## (111)-oriented L12 HfIr3 surface, d_slab = 9.1 Å
PBEsol results
average nearest-neighbor distance: 2.715 Å
film thickness (nucleus to nucleus): 6.742 Å
shortest interatomic distance: 2.699 Å

## NbFeSb (space group F-43m), (110) surface, 6.2 Å film
r2SCAN results
average nearest-neighbor distance: 2.475 Å
film thickness (nucleus to nucleus): 4.474 Å
shortest interatomic distance: 2.397 Å

## yttrium scandium indium nitride YSc2InN4 (space group I4/mmm, tetragonal), Ca incorporated on the Sc sublattice, 1 of 8 replaced
LDA results
remark: doubtful: it includes the strain energy of another functional's geometry
energy of substitution: 2.4 eV

## InAl2P2As (space group P3m1), neutral In-on-As antisite, 54-atom cell, from the pure elements
LDA results
remark: doubtful: it includes the strain energy of another functional's geometry
E_form: 3.0 eV

## PtMoSe3Te (space group P3m1), neutral Te-on-Pt antisite, 24-atom cell, from the pure elements
SCAN results
remark: doubtful: it includes the strain energy of another functional's geometry
E_form: 0.8 eV

## CGeSi2 (space group P3m1, trigonal), neutral Ge-on-Si antisite defect (4-fold site), supercell size: 36 atoms, reference: pure elements
PET-MAD-S 1.6 (machine-learned potential) results
E_form: 0.6 eV

## AsB2P (space group P-4m2, tetragonal), neutral P self-interstitial, supercell size: 32 atoms, reference: pure elements
PBEsol results
E_form: 6.0 eV

## Ge2Pd3Pt3Si (space group P-6, hexagonal)
PET-OMat-S (machine-learned potential) results
polycrystalline shear modulus in the Voigt-Reuss-Hill approximation: 45.46 GPa
Hill Young's modulus E_H: 125.4 GPa
largest normal-mode wavenumber at the simulation cell's Brillouin-zone center: 351.4 cm-1
formation energy referenced to the P-62m phases of PtPdSi and PtPdGe: 6.922 meV/atom

## ordered SnS1.5Te0.5 (space group R-3m, rhombohedral), neutral S vacancy defect, supercell size: 24 atoms, reference: pure elements
PBE+D3(BJ) results
remark: doubtful: it includes the strain energy of another functional's geometry
E_form: 1.5 eV

## calcium bismuth arsenide Ca4BiAs (space group I4mm, tetragonal), P incorporated on the As sublattice, 1 of 5 replaced
MACE-MPA-0 (machine-learned potential) results
energy of substitution: 0.3 eV

## ordered Ba0.5Sr0.25Ca0.25SnO3 (space group I4/mmm, tetragonal)
LDA results
remark: doubtful
directionally averaged hole effective mass (harmonic mean): 1.004 m₀

## C3Hf2NZr2 (space group R-3m, rhombohedral), neutral Hf vacancy defect, 32 atoms per supercell
r2SCAN results
N(E) within ~0.4 eV of E_F: 0.183 states/eV per atom